{"formula": "substitutional Sn on the O site in freestanding SnO monolayer", "xc": "r2SCAN+rVV10", "remark": "the same atoms are lower as another defect; depends on the cell's size; not checked against measurements", "formation energy when neutral (from α-Sn and O2 gas) [eV]": 5.90, "formation energy of the neutral defect under Sn-rich conditions [eV]": 3.27, "formation energy of the neutral defect under O-rich conditions [eV]": 8.53}
{"formula": "gas-phase dissociative ionization e⁻ + Mo(cod)(CO)2 → Mo(cod)(CO)⁺ + CO + 2 e⁻", "case": "cod: 1,5-cyclooctadiene", "xc": "PBE0-D3(BJ)//ωB97X-D3(BJ)", "remark": "not checked against measurements", "0 K thermochemical limit for the reaction [eV]": 7.83}
{"formula": "low-density amorphous InGaZnO4 (5.53 g/cm³)", "case": "Zn atom (bonded to 4 O; to 5 O without the defect; 3.35 Å from the defect) at interstitial H (charge -1; as a hydroxyl; nearest metals Ga at 2.2 Å, Zn at 2.4 Å, In at 2.7 Å, Ga at 2.8 Å and Zn at 2.9 Å)", "xc": "LAK on r2SCAN geometries", "remark": "such values missed their lab check; a learned potential made the glass; metals trap two of the electrons, and in HSE06 such forms are almost never as stable as charge +1; includes a lasting rearrangement of the glass", "electric quadrupole interaction constant C_Q(⁶⁷Zn) [MHz]": 12.9}
{"formula": "bare, unpassivated (100) MgO", "case": "N atom (bonded to 2 H and C, and to Mg of the surface) of intact adsorbed aniline, θ = 0.71 nm⁻²", "xc": "r2SCAN on r2SCAN+rVV10 geometries", "Bader atomic charge q(N) in the electronic ground state [e]": -1.31, "Bader charge on N in the core-hole state, including the charge of the hole [e]": -1.30, "extra electrons in the adsorbate's Bader volumes with the core hole relative to the ground state (overestimate of charge transfer)": 0.11}
{"formula": "Pt2Al", "sg": "Pnma", "case": "structure optimized with r2SCAN, axes chosen so that c > a > b", "xc": "DFT-PBEsol", "(ρ₀λ)_a, constant mean free path [×10⁻¹⁶ Ω m²]": 24.3, "ρλ along the b axis at constant λ [×10⁻¹⁶ Ω m²]": 14.9, "ρ₀λ product along c (constant mean free path approximation) [×10⁻¹⁶ Ω m²]": 12.4, "ρλ product (constant mean free path, from the direction-averaged conductivity) [×10⁻¹⁶ Ω m²]": 15.8}
{"formula": "gaseous BMe2(NH2)", "case": "name: aminodimethylborane", "xc": "binary-encounter-Bethe (BEB) theory on Hartree-Fock orbitals with an ωB97M-V threshold", "remark": "not checked against measurements", "maximum total EI cross section [Å²]": 10.2, "electron energy at which the ionization cross section peaks [eV]": 75}
{"formula": "Σ55 (9-52)[11-2] symmetric tilt grain boundary in fcc Cu", "xc": "DFT-PBEsol", "remark": "not checked against measurements; may depend on the cell's size", "interfacial work of separation [J m⁻²]": 3.11}
{"formula": "Mo(110) (clean surface)", "case": "reaction [C5HF6O2]* + Mo(CO)6 → [C5HF6O2]Mo(CO)5* + CO at a full inhibitor layer of hexafluoroacetylacetone (enol) (bound by Hhfac → C5HO2F6* + ½ H2; 2.6 per nm²), in-plane cell area 1.54 nm², pressure of the gas 10 Pa", "xc": "transition-state theory on optB88-vdW//r2SCAN+rVV10", "remark": "not checked against measurements; a higher saddle may lie on the way; an unconfirmed saddle; with estimated vibrations", "log10 of the net turnover frequency in s⁻¹ at 150 °C, neglecting competing reactions": -35.6, "log10 of the net turnover frequency in s⁻¹ at 250 °C, neglecting competing reactions": -29.2, "log10 of the net turnover frequency in s⁻¹ at 350 °C, neglecting competing reactions": -24.8}
{"formula": "gas-phase reaction e + MoF3(NH2) → MoF2(NH2) + F⁺ + 2e", "xc": "CCSD(T)//ωB97X-D3(BJ)", "remark": "not checked against measurements", "0 K thermochemical limit for the reaction [eV]": 21.84}
{"formula": "Si(100)-(2×1) surface with every surface dimer terminated by one Cl per atom", "case": "etch step (*Si)GeCl3 + Cl(g) → *Si• + GeCl4(g) (Cl• breaking the last Ge-Si back bond, from the Ge side; once the site has reacted with 2 Cl2; Ge in place of the reacting Si atom), simulation cell with a 1.18 nm² cross-section parallel to the surface", "xc": "HSE06-D3(BJ)//r2SCAN+rVV10 with a CCSD(T) cluster correction", "remark": "this method missed its lab check on barriers; a lower path may exist; includes the strain of a crowded layer; semilocal DFT tends to lower or remove radicals' barriers", "barrier height measured from the adsorbed state [eV]": 0.57}
{"formula": "the gas-phase reaction Al(iPr)3 + H2O → Al(iPr)2(OH) + C3H8", "xc": "transition-state theory on ωB97M(2)//PBE0-D3(BJ)", "remark": "not checked against measurements; the reactants first form a complex; the barrier from the reactants' complex may be much higher", "log10 of the pseudo-first-order rate constant in s⁻¹ at 100 Pa of co-reactant and 200 °C": 3.0, "log10 of the pseudo-first-order rate constant in s⁻¹ at 100 Pa of co-reactant and 300 °C": 2.8, "log10 of the pseudo-first-order rate constant in s⁻¹ at 100 Pa of co-reactant and 400 °C": 2.7}
{"formula": "product complex for the gas-phase ligand-exchange reaction WCl5 + Zn(C2H5)2 → W(C2H5)Cl4 + Zn(C2H5)Cl", "case": "S = 1/2", "xc": "ωB97X-V", "W-Cl bond length (bond that breaks during the reaction) [Å]": 2.54, "W–Cl Mayer BO (bond cleaved in the reaction)": 0.59, "Zn-C bond length (bond that breaks during the reaction) [Å]": 4.40, "Zn–C Mayer BO (bond cleaved in the reaction)": 0.00, "r(W–C) for the bond made in the reaction [Å]": 2.08, "bond order (Mayer) of the W–C bond formed on going from reactants to products": 1.13}
{"formula": "silanol-terminated SiO2 (α-cristobalite, (101) face) with 4.9 single ≡Si–OH sites per nm²", "case": "surface O atom (bonded to H and Si, and to Hf of the adsorbate; donating an H bond to O; 0.1 Å below the adsorbate-free surface's top heavy atom) beside the adsorbed product of the step O-HfCl3* + H2O2 → O-HfCl2(OOH)* + HCl (earlier: HfCl4 binds at O-H and loses Cl as HCl), θ = 0.61 nm⁻²", "xc": "r2SCAN+rVV10", "remark": "the product may have lower forms", "O-H bond distance [Å]": 0.98, "O-Si bond distance [Å]": 1.68, "bond length between surface O and adsorbate Hf [Å]": 2.32, "H···O hydrogen-bond length (as donor) [Å]": 2.11}
{"formula": "a-TiO2 with a surface OH coverage of 4.1 per nm²", "case": "MoCl5 adsorbed on a full inhibitor layer of acetylacetone (enol) (bound by Hacac + OH* → C5H7O2* + H2O; 2.0 per nm²), less one molecule per cell,, in-plane cell area 1.46 nm², pressure of the gas 10 Pa", "xc": "transition-state theory on optB88-vdW//r2SCAN+rVV10", "remark": "not checked against measurements; one patch of a glass that a learned potential made; with estimated vibrations", "log10 of the equilibrium site occupancy (fraction of sites) by the intact molecule at 400 °C, neglecting reactions": -4.2}
{"formula": "polar Pca2₁ phase of Hf0.25Zr0.75O2 with 6.25 cat.% Ba and compensating vacancies on 3.12% of O sites", "case": "zero external stress, one Zr23Hf7Ba2O62 SQS supercell, one domain, index 1 for the long axis and 3 for the polar axis, pointing along P relative to fluorite", "xc": "DFT (LDA)", "remark": "not checked against measurements", "elastic stiffness C44 [GPa]": 84, "elastic stiffness C55 [GPa]": 81, "elastic stiffness C66 [GPa]": 105}
{"formula": "dissociative electron capture by Se(OH)2 in the gas phase giving Se(OH) + OH⁻", "xc": "CCSD(T)//ωB97X-D3(BJ)", "remark": "not checked against measurements", "0 K thermochemical limit for the reaction [eV]": 1.12}